First-principles data

When monoclinic La2Co2SnGeC (space group Cm) is calculated with DFT-r2SCAN, the volume is 19.6 Å³/atom. We ran DFT-r2SCAN on cubic tantalum cobalt germanide TaCoGe (space group F-43m) and found that its computed band gap is 1.39 eV.